Computed values

Crystal & Space group & System & Theory & Remark & Result & expt. \\
\hline
antimony sulfobromide & Pnma, #62 & - & an optimally tuned hybrid with spin-orbit coupling & - & theoretical bandgap energy 2.44 eV & band gap 2.22 eV (SbSI type) \\
F2 N4 Y4 Zr1 & P-3m1, #164 & - & r2SCAN+rVV10 & - & Wulff-shape surface energy Σγ_hkl A_hkl/ΣA_hkl 0.64 J/m²; area fraction of the dominant facet family in the Wulff shape 69 %; equilibrium crystal shape (ECS) flatness 4.44; elongation of the Wulff shape 1; sphericity of the Wulff shape 0.62; energy of formation for a particle 5 nanometres in size -2.450 eV atom⁻¹ & - \\
Cu1 Pd3 S1 & Cc, #9 & - & r²SCAN & - & theoretical bandgap energy 0.00 eV & - \\
Cu2ThTe3 & Cmcm & - & r2SCAN+rVV10 & - & mass density 7.95 g/cm^3; signed distance to the hull of all other phases (positive above) 43 meV/atom; atomisation energy per atom 4.41 eV atom⁻¹; N(EF) 0.06 per eV per atom & - \\
Bi3 Cs1 Pb1 Ti3 & R-3m, #166 & - & r2SCAN+rVV10 & - & bulk modulus B0 40 GPa & - \\
Cu1 Lu1 Se3 Zn1(11-20) & R3m, #160 & - & r²SCAN & - & surface energy σ 0.58 J/m² & - \\
In12 Mg5 P20 Sb4 Si5 Tl2 & I-42m, #121 & - & r²SCAN & - & theoretical lowest direct bandgap 0.51 eV & - \\
Au4 Hf1 Pd4 Pt1 & Cmmm, #65 & - & r²SCAN & - & mass density 16.11 g/cm^3; signed distance to the hull of all other phases (positive above) 15 meV/atom; atomisation energy per atom 4.67 eV atom⁻¹; N(EF) 0.26 per eV per atom & - \\
Ac2AsSe & Fd-3m & - & r²SCAN & - & E_f -2.03 eV atom⁻¹ & - \\
pure-silica chabazite (SiO2) & R-3m & - & r2SCAN+rVV10 & - & mass density 1.52 g/cm^3; signed distance to the hull of all other phases (positive above) 50 meV/atom; atomisation energy per atom 6.51 eV atom⁻¹ & SiO2 (amorphous, fused silica): density 2.21 g/cm³ (298 K); SiO2 (phase not stated): cohesive energy 6.444 eV per atom (atomization energy per formula unit) \\
Co12 Ni9 Te4 & P4mm, #99 & - & r²SCAN & the magnetic order is undecided & max. atomic moment 2.07 μ_B; spontaneous magnetization 0.93 T; abs(P(EF)) 29 %; min(E_non-FM) − EFM 1 meV per magnetic atom & - \\
B4 Co3 & Immm, #71 & - & r²SCAN & - & net spin moment 0.09 Bohr magnetons per atom & - \\
rubidium fluoride & P6₃/mmc, #194 & - & r²SCAN & - & EST (hole) 1.31 eV; hole polaron level above the VBM 4.22 eV; self-trapped hole (STH) migration energy 0.44 eV & - \\
stannous tungstate & P2₁3, #198 & - & r2SCAN+U+rVV10 & - & E_f -1.92 eV atom⁻¹ & SnWO4 (phase not stated): formation enthalpy -1163 kJ/mol (298 K) \\
Na2CaBr4 & I4/mmm & - & r2SCAN+rVV10 & - & net spin moment 0.00 Bohr magnetons per atom & - \\
H₂SiCO & P4/m, #83 & - & HSE06 & - & theoretical lowest direct bandgap 5.85 eV & - \\
As1 Ga4 P3 & P-43m, #215 & - & HSE06 & - & theoretical bandgap energy 1.93 eV & GaP0.75As0.25 (alloy, F-43m): band gap 2.12 eV (300 K, indirect, single-crystal epitaxial film, optical measurement) \\
CoPt2Al2 & I4/mmm & - & PBEsol & - & net spin moment 0.00 Bohr magnetons per atom & - \\
CuAlTe2 & I-42d & interstitial H & r2SCAN+rVV10 & in a cell of 8 atoms, sensitive to the k-mesh & binding energy of a single interstitial H atom -1.17 eV & - \\
Ca4 N4 Ti1(101) & P-1, #2 & - & r²SCAN & - & surface energy σ 1.11 J/m² & - \\
Bi12GeO20 & I23 & - & r²SCAN & - & modulus of rigidity (G) 33 GPa; elastic modulus (E) 84 GPa & shear modulus 34.95 GPa (cubic, single crystal, 295 K, Hill average of single-crystal constants, adiabatic, resonance), Young's modulus 82 GPa \\
Al2 Co1 O6 V1 & R3, #146 & - & r²SCAN & - & theoretical bandgap energy 0.86 eV & - \\
LuZrCo2Si2 & P21/m & (101) surface, no spin & PBEsol & - & electron work function 3.32 eV & - \\
In12 Mg2 P1 Sn10 Te23 & Imm2, #44 & - & r2SCAN+rVV10 & - & bulk modulus B0 48 GPa & - \\